Simulation summary

orthorhombic Y(CO3)(OH) by r2SCAN shifted to the HSE06 gap => long-wavelength index of refraction 1.73, ion-clamped dielectric constant 2.99, index of refraction at 589 nm 1.75, birefringence in the long-wavelength limit 0.062, refractive-index anisotropy at 589 nm 0.065, Abbe's number 63
CaIrO3-type iron sesquioxide by r2SCAN+U (remark: elastically unstable) => elastic stiffness constant C44 -7.1 GPa, elastic stiffness constant C55 10.9 GPa, elastic stiffness constant C66 58.2 GPa
SrCaV2O6 [Pmc21] by r2SCAN+U => dE_g/dP -16.1 meV/GPa, computed band-gap deformation potential dE_g/d ln V 2.87 eV, computed derivative of the smallest direct gap with respect to ln V 0.31 eV, logarithmic derivative of the magnetic moment with respect to volume 0.71, inverse volume compressibility 178 GPa
monoclinic Ca3S2Cl2 [#12] by r2SCAN+rVV10 => conduction-band effective mass along b 0.37 m_0, electron effective mass at 11° from the a axis 0.60 m_0, electron effective mass at 11° from the normal to the ab plane 3.5 m_0